Ba<sub>2</sub>SrTi<sub>3</sub>O<sub>9</sub> (barium strontium titanium oxide) in Pmm2, no. 25 was studied in DFT (PBE), where its E<sub>f</sub> equals -3.1 eV per atom.
Cs<sub>2</sub>AgInBr<sub>6</sub> (cesium silver indium bromide) in P4/mmm, no. 123 was studied in optB88-vdW, where its E<sub>f</sub> equals -1.6 eV per atom.
Fe<sub>4</sub>SeTe<sub>3</sub> in P-6m2, no. 187 was studied in PET-OMat-S (machine-learned potential), where its E<sub>f</sub> equals 0.1 eV per atom.
intermetallic Fe<sub>3</sub>Au in Pm-3m, no. 221 was studied in MACE-MPA-0 (machine-learned potential), where its E<sub>f</sub> equals 0.1 eV per atom.
InGaAlSb3 in P63mc was studied in DFT-LDA (remark: doubtful: it includes the strain energy of another functional's geometry), where its E<sub>f</sub> equals -0.1 eV per atom.
Within TPSS, TiWC (titanium tungsten carbide) in P3m1, no. 156 (remark: doubtful: it includes the strain energy of another functional's geometry) is found to have an E<sub>f</sub> of -0.5 eV per atom.
Within DFT-LDA, Cd<sub>2</sub>Si<sub>2</sub>As<sub>3</sub>I<sub>3</sub> in Cm, no. 8 (remark: doubtful: it includes the strain energy of another functional's geometry) is found to have an E<sub>f</sub> of -0.2 eV per atom.
CsRb<sub>2</sub>Fe<sub>2</sub>F<sub>9</sub> (cesium rubidium iron fluoride) in P6<sub>3</sub>/mmc, no. 194 was studied in PBE+U, where its E<sub>f</sub> equals -2.9 eV per atom.
Within DFT (PBE), Hf<sub>3</sub>TaC<sub>4</sub> (hafnium tantalum carbide) in P4/mmm, no. 123 is found to have an E<sub>f</sub> of -0.9 eV per atom.
MnPtGe (manganese platinum germanide) in P6<sub>3</sub>/mmc, no. 194 (spins ferromagnetic) was studied in r2SCAN meta-GGA (remark: doubtful: it includes the strain energy of another functional's geometry), where its E<sub>f</sub> equals -0.4 eV per atom.
Fe6Co5Pd in Pmmm was studied in SevenNet-l3i5 (machine-learned potential), where its E<sub>f</sub> equals -0.1 eV per atom.
Hf2TaNbC4 in I4/mmm was studied in DFT (PBE), where its E<sub>f</sub> equals -0.8 eV per atom.